DFT results

Q: What does DD-PBE0 on HSE06 geometries give for an arsenic-vacancy complex in silicon (Si) (charge 0, spin 1/2, about Cs symmetry, nucleus: Si with 3 Si at 2.36 to 2.49 Å, 3.66 Å from the atom with the most spin, mean of 2 alike)?
A: The spin-up minus spin-down electron count in the atom's Voronoi cell is 0.027 electrons.